First-principles data

formula & system & method & remark & per-bond log10 TST rate (rate in s⁻¹) for 1 M etchant at T = 80 °C \\
\hline
cleavage of the Si–C bond in SiF3-CH3, a molecular model of low-k organosilicate glass, by the F⁻ ion in water & 2 further explicit waters, etchant at 1 mol/L, associative path & ωB97M-V/C-PCM//B3LYP-D4 & this method missed its lab check; the change with temperature is unreliable & -6.3 \\